DFT results

Compound, Symmetry, Case, Functional, Remark, Lowest zone-center optical phonon frequency (negative if imaginary) [1/cm]
Au₂Lu, P6/mmm, "+3.6% uniaxial strain along [0001], other dimensions held", PET-OMat-S (machine-learned potential), -, 38.24
Ga₂In₃BN₆, P3m1, -, PET-OMAD-S (machine-learned potential), -, -140.5
C2As2F12N2Te4, P21/c, at 4 GPa, rVV10, -, 22.45
AuNi₄Hf, F4̄3m, -, HSE, -, 122.9
AlHf₃, Pm3̄n, -, AM05, -, 84.27
zinc silicon nitride (ZnSiN₂), R3m, -, PET-MAD-S 1.6 (machine-learned potential), -, 181.4
Au₃Cu₃Pd₂, P2/m, -, EAM (force field), -, 45.90
Al₇P₄Sb₃, R3, -, PET-OMat-S (machine-learned potential), -, 81.09
TmMn2Sn2, I4/mmm, -, HSE, doubtful: it relaxed to a cell whose proportions differ from the given one's by over 8%, 62.39
SnAuBa, P6₃/mmc, -, GGA-PBEsol, -, 38.32
Ti4Mo3, C2/m, -, SevenNet-l3i5 (machine-learned potential), -, 108.7
Hf₂Ca₃S₇, I4/mmm, -, MACE-MPA-0 (machine-learned potential), -, -129.4